Simulation summary

Q: What does PBEsol ΔSCF on r2SCAN+rVV10 geometries give for a Cl atom (bonded to Al of the surface) of adsorbed atomic Cl on adsorbate-free Al (111) facet (0.91 nm⁻² coverage) (remark: its lab check passed, but had no case like this)?
A: The Fermi-referenced Cl 2p3/2 XPS binding energy calibrated to a single measured peak is 198.20 eV.

Q: What does r2SCAN ΔSCF on r2SCAN+rVV10 geometries give for a Cl atom (bonded to 3 W of the surface) of reacted HCl (split into Cl (on W) and H (on W)) on adsorbate-free W (110) facet (0.88 nm⁻² coverage) (remark: its lab check passed, but had no case like this; other products may be lower)?
A: The Fermi-referenced Cl 2p3/2 XPS binding energy calibrated to a single measured peak is 199.58 eV.

Q: What does HSE06 ΔSCF on r2SCAN+rVV10 geometries give for a Cl atom (bonded to 3 F, and to N of the surface) of intact adsorbed ClF3 on amorphous Si3N4 with 4.3 NH2 and 4.3 NH per nm² (coverage 0.86 per nm²) (remark: its lab check passed, but had no case like this; one small patch, and a learned potential made the glass; the surface is metastable, as it has a lower form; at best metastable, as a reacted form is lower; less sure, as electrons probably drifted into a level that the hole pulls down)?
A: The Cl 2p3/2 binding energy (referenced to the vacuum level of the adsorbate-free surface, calibrated to one measured line) is 207.68 eV.

Task: estimate the PBEsol ΔSCF on r2SCAN+rVV10 geometries result for a Cl atom (bonded to Mo, and to Ni of the surface) of intact adsorbed MoCl5 on bare NiSi(010), in the setting Pnma, whose b is the shortest axis (coverage 0.89 per nm²) (remark: its lab check passed, but had no case like this; the thin slab distorts; the surface is metastable, as it has a lower form; partly dissociated, with a bond stretched by over 18%; at best metastable, as a reacted form is lower).
Answer: Fermi-referenced Cl 2p3/2 XPS binding energy calibrated to a single measured peak 198.45 eV

Q: What does RPBE ΔSCF on r2SCAN+rVV10 geometries give for a Cl atom (bonded to Ti of the surface; one of 2 alike) of reacted Cl2 (split into 2 × Cl (on Ti)) on clean TiN(100) surface (0.86 nm⁻² coverage) (remark: its lab check passed, but had no case like this; other products may be lower)?
A: The Fermi-referenced Cl 2p3/2 XPS binding energy calibrated to a single measured peak is 197.99 eV.

Task: estimate the PBEsol ΔSCF on r2SCAN+rVV10 geometries result for a Cl atom (in Cl4HMoO; bonded to Mo; one of 4 alike) of the adsorbed product of the step O-H* + MoOCl4 → O-MoCl4(OH)* on silanol-terminated SiO2 (α-cristobalite, (101) face) with 4.9 single ≡Si–OH sites per nm² (0.61 nm⁻² coverage) (remark: its lab check passed, but had no case like this; the product may have lower forms).
Answer: Cl 2p3/2 binding energy (referenced to the vacuum level of the adsorbate-free surface, calibrated to one measured line) 204.51 eV

Task: estimate the r2SCAN ΔSCF on r2SCAN+rVV10 geometries result for a Cl atom (bonded to Si, and to Si of the surface) of intact adsorbed SiMe2Cl2 on bare Si(100), with buckled dimers (p(2×2)) (coverage 0.85 per nm²) (remark: its lab check passed, but had no case like this; at best metastable, as a reacted form is lower).
Answer: Cl 2p3/2 binding energy (referenced to the vacuum level of the adsorbate-free surface, calibrated to one measured line) 205.53 eV

Task: estimate the PBEsol ΔSCF on r2SCAN+rVV10 geometries result for a Cl atom (bonded to 3 Mo of the surface) of reacted HCl (split into Cl (on Mo) and H (on Mo)) on Mo(110), with half a layer of O in threefold hollows (2×1) (coverage 0.89 per nm²) (remark: other products may be lower).
Answer: Fermi-referenced Cl 2p3/2 XPS binding energy calibrated to a single measured peak 198.99 eV

Q: What does r2SCAN ΔSCF on r2SCAN+rVV10 geometries give for a Cl atom (bonded to Ga of the surface) of reacted Si2Cl6 (split into Cl5Si2 (on O) and Cl (on Ga)) on a-InGaZnO4 functionalized with OH at 6.9 groups/nm² (0.86 nm⁻² coverage) (remark: its lab check passed, but had no case like this; one small patch, and a learned potential made the glass; the surface is metastable, as it has a lower form; other products may be lower)?
A: The Cl 2p3/2 binding energy (referenced to the vacuum level of the adsorbate-free surface, calibrated to one measured line) is 203.52 eV.

Q: What does RPBE ΔSCF on r2SCAN+rVV10 geometries give for a Cl atom (in ClHSi; bonded to Si, and to Ru of the surface) of reacted SiH3Cl (split into ClHSi (on O and Ru) and 2 × H (on Ru)) on (2×2)-O/Ru(0001) (0.25 ML, hcp hollow) (0.99 nm⁻² coverage) (remark: its lab check passed, but had no case like this; other products may be lower)?
A: The Fermi-referenced Cl 2p3/2 XPS binding energy calibrated to a single measured peak is 198.98 eV.

Task: estimate the PBEsol ΔSCF on r2SCAN+rVV10 geometries result for a Cl atom (in ClSi; bonded to Si) of reacted SiH3Cl (split into ClSi (on Ir and O), 2 × H (on Ir) and OH (with O from the slab, with no bond to the surface)) on Ir(111) with a quarter monolayer of O adsorbed at fcc hollows in a (2×2) pattern (0.98 nm⁻² coverage) (remark: its lab check passed, but had no case like this; other products may be lower).
Answer: Fermi-referenced Cl 2p3/2 XPS binding energy calibrated to a single measured peak 198.76 eV

Q: What does PBEsol ΔSCF on r2SCAN+rVV10 geometries give for a Cl atom (in ClMoO2; bonded to Mo) of reacted MoO2Cl2 (split into ClMoO2 (on F, O and Zn) and Cl (on Zn)) on fluorinated wurtzite ZnO(10-10), with 11.9 F per nm² (0.75 nm⁻² coverage) (remark: its lab check passed, but had no case like this; the surface is metastable, as it has a lower form; other products may be lower)?
A: The Cl 2p3/2 binding energy (referenced to the vacuum level of the adsorbate-free surface, calibrated to one measured line) is 205.67 eV.